Computed values

RuPt3Cu2Al6 (I4mm) by PET-MAD-S 1.6 (machine-learned potential) (remark: doubtful: the cell and its end members may not have kept one structure) -> mixing enthalpy with respect to P4/mmm Ru2CuAl3 and P4/mmm Pt2CuAl3 -18.89 meV per atom
Ru3PtCu2Al6 (I4mm) by r²SCAN (remark: doubtful: the cell and its end members may not have kept one structure) -> mixing enthalpy with respect to P4/mmm Ru2CuAl3 and P4/mmm Pt2CuAl3 -26.61 meV per atom